- Ba<sub>2</sub>(O<sub>2</sub>)F<sub>2</sub> (space group C2/m, monoclinic): HSE06 computed least direct gap 4.48 eV
- VGaAl2 (space group P4/nmm): r2SCAN volume 14.3 Å³ per atom